Simulation summary

We ran hybrid DFT (HSE06) on Co_i in 4H-carborundum (4H polytype, charge +1, spin 1, about C3v symmetry, nucleus: Co with 6 C at 2.12 to 2.29 Å and 6 Si at 2.12 to 2.53 Å, part of the defect and with the most spin) (remark: transition-metal guests' couplings missed their lab check; the orbital term is left out, and may be large) and found that its cobalt-59 hyperfine interaction tensor eigenvalue closest to zero is -144 MHz, its cobalt-59 hyperfine coupling tensor eigenvalue with the second-largest absolute value is -144 MHz, its cobalt-59 hyperfine interaction tensor eigenvalue of greatest magnitude is -153 MHz and its core-polarization contribution to the isotropic hyperfine coupling of ⁵⁹Co is -207 MHz.
When Co_Hf in monoclinic hafnium(IV) oxide in P2_1/c (charge -1, spin 2, about C1 symmetry, nucleus: Co with 5 O at 1.92 to 2.26 Å, part of the defect and with the most spin) is calculated with hybrid DFT (HSE06) (remark: transition-metal guests' couplings missed their lab check; the orbital term is left out, and may be large), the cobalt-59 hyperfine interaction tensor eigenvalue closest to zero is -85.2 MHz, the cobalt-59 hyperfine coupling tensor eigenvalue with the second-largest absolute value is -179 MHz, the cobalt-59 hyperfine interaction tensor eigenvalue of greatest magnitude is -246 MHz and the core-polarization contribution to the isotropic hyperfine coupling of ⁵⁹Co is -208 MHz.